With TASK, we obtain for an O vacancy with 2 N in place of 2 O beside it near the interface of amorphous SiO2 on amorphous InGaZnO4 (model 2) (0.4 Å into the amorphous SiO2 from interface 1) (remark: one site in one model; shallow levels aren't counted; a nearby site is lower; a lower state of another sort isn't counted; includes a wider rearrangement of the stack) an equilibrium charge state for E_F = E_VBM of a-InGaZnO₄ of 1 e and a stable charge q with the Fermi energy at the amorphous InGaZnO₄ conduction-band edge of 0.00 e.